Computed values

WSi₂ [I4/mmm], Cl diffusing interstitially, highest saddle point for 3D diffusion, Cl coordinated by 4 Si and 1 W, host Si displaced from lattice sites
functional: r2SCAN meta-GGA
nearest Cl–Si separation: 2.08 Å
nearest Cl–W separation: 2.22 Å
off-center displacement of Cl from the vacancy at the nearest ideal Si site: 1.50 Å
site-to-site distance d for the Cl jump: 1.75 Å